Computed values

[B3LYP-D4/C-PCM with no outer waters] [Bi(C₂H₇O₇P₂)(H₂O)₇]²⁺ in aqueous solution, dodecahedral, singlet, ligand bound by 1 phosphoryl O, protonated at alcohol O and phosphoryl O ×3; ligand, in any protonation state: 1-hydroxyethane-1,1-diphosphonate: bismuth–phosphoryl O bond length = 2.342 Å, minimum Bi–O(H2O) bond distance = 2.478 Å, longest Bi–OH2 bond length = 2.604 Å